- hexagonal VReS2Te2 (No. 187), +0.75% biaxial strain in the (0001) plane: PBE+D3(BJ) strain along the (0001) plane normal -0.377 %
- rhombohedral ordered InP0.25As0.25Sb0.5 (No. 160), +1% biaxial strain in the (0001) plane: DFT-PBEsol strain along the (0001) plane normal -0.610 %
- α-Ti3AlC2, -1% biaxial strain in the (0001) plane: DFT-PBEsol strain along the (0001) plane normal 0.481 %
- trigonal ordered Sc0.5In0.5N (No. 156), -0.75% biaxial strain in the (0001) plane: DFT-PBEsol strain along the (0001) plane normal 0.970 %